According to MACE-MPA-0 (machine-learned potential), Sr6SnGeO2 (Imm2) (remark: without LO-TO splitting) has a highest Γ-point phonon frequency of 295 1/cm.
According to MACE-MPA-0 (machine-learned potential), SrCaRu2O6 (Amm2) (remark: without LO-TO splitting) has a highest Γ-point phonon frequency of 551 1/cm.